DFT results

Compound; Space group; System; Method; Remark; Result; measured
Y3Ga2InN6; No. 8; -; TPSS; -; average electron effective mass 0.20 m₀; -
K4ZnP2(11-20) surface; No. 166; 14.1-Å-thick slab; DFT (PBE); -; "mean nearest-neighbour distance 2.797 Å; slab thickness between the outermost nuclei 11.41 Å; separation of the closest pair of atoms 2.222 Å"; -
Ge(001) surface; -; H-terminated 8.5 Å slab; MS2; -; calculated band-gap energy 1.59 eV; -
MgCd2Zn3O6(10-10) surface; No. 157; 15.3-Å-thick slab; DFT (r2SCAN); -; electron affinity 4.45 eV; -
BaFe2S3(110) surface; No. 63; 13.6-Å-thick slab; DFT (PBE); doubtful; E_surf 0.33 J/m2; -
Cs4LiAgV2O8; No. 8; -; PET-OMAD-S+D3(BJ) (machine-learned potential); -; "highest phonon frequency at q = 0 for the cell used in the calculation 851.6 cm⁻¹; alloy formation enthalpy from the Cmc21 parent compounds Cs2LiVO4 and Cs2AgVO4 4.117 meV atom⁻¹"; -
ordered In0.5Al0.5P0.5Sb0.5; No. 156; -; PET-OMat-S (machine-learned potential); -; V/N 28.0 Å3/atom; -
CoNi(001) surface; No. 59; 12.8-Å-thick slab; DFT (PBEsol); -; E_vac − E_F 4.35 eV; -
PbGeS2; -; nanosheet; DFT-LDA; doubtful: the cell and its end members may not have kept one structure; ΔE_mix vs. isostructural 2D PbS and 2D GeS 29.70 meV atom⁻¹; -
ZrNbN2; P-6m2; (11-20) surface, 4.6 Å film; DFT (r2SCAN); -; calculated band-gap energy 0.00 eV; -
ordered Sn0.1875Si0.125Ge0.6875; No. 6; -; DFT (r2SCAN); -; V/N 24.6 Å3/atom; -
Ti2ZrCN2; I4mm; (110) surface, 4.4 Å film; DFT (PBEsol); -; E_surf 1.70 J/m2; -
Bi2Te3; R-3m; sheet, 3 layers; hybrid DFT (HSE06); -; electron affinity 4.40 eV; Bi2Te3 (R-3m): electron affinity = 5.2 eV
ordered Ge0.4Si0.6; No. 8; neutral interstitial lithium atom, Si-rich environment, 30 atoms per supercell; PET-OMat-S (machine-learned potential); -; ΔE_f 0.09 eV; -
ordered ScSbS1.5Te1.5; No. 8; -; PBE+D3(BJ); -; V/N 26.7 Å3/atom; -
ordered Al0.25In0.75; No. 139; -; DFT (PBE); -; B_0 40 GPa; -